Calculated properties

hexagonal BaIn2 intermetallic in P63/mmc by hybrid DFT (HSE06) → E_form -0.57 eV per atom
Mg2CdPt3Zn2 in Immm by hybrid DFT (HSE06) → E_form -0.68 eV per atom
Mn2AlGe in I4mm by RPA@PBEsol (remark: doubtful: it includes the strain energy of another functional's geometry) → E_form -0.18 eV per atom
tetragonal LaTiAu2Ga intermetallic in I-4m2 by hybrid DFT (HSE06) → E_form -0.57 eV per atom
rhombohedral beryllium cadmium zinc telluride BeCdZn2Te4 in R3m by MS-PBEl (remark: doubtful: the cell isn't fully relaxed) → E_form -0.39 eV per atom
rhombohedral lithium zinc nitride Li4ZnN2 in R-3m by DFT (PBEsol) → E_form -0.45 eV per atom
LiAgTe in F-43m by hybrid DFT (HSE06) → E_form -0.69 eV per atom
tetragonal ruthenium palladium silicide RuPdSi2 in P4/mmm by DFT (r2SCAN) → E_form -0.36 eV per atom
orthorhombic Zr4N3O in Cmmm by DFT (LDA) → E_form -2.38 eV per atom
rhombohedral Cs4BeBi2 intermetallic in R-3m by DFT (PBEsol) → E_form -0.30 eV per atom
tetragonal Y2ScAg3 intermetallic in P4/mmm by WC (remark: doubtful: it includes the strain energy of another functional's geometry) → E_form -0.34 eV per atom
tetragonal Sr2NaAsO in P4/mmm by DFT (r2SCAN) → E_form -1.81 eV per atom
Ca4MgTe3S2 in Imm2 by revTPSS (remark: doubtful: it includes the strain energy of another functional's geometry) → E_form -1.73 eV per atom
cubic molybdenum arsenide Mo3As in Pm-3n by DFT (PBEsol) → E_form -0.06 eV per atom
trigonal copper nickel indium antimonide CuNi2InSb in P3m1 by DFT (r2SCAN) → E_form -0.11 eV per atom
tetragonal strontium gallium oxide Sr2GaO4 in I4/mmm by hybrid DFT (HSE06) → E_form -2.14 eV per atom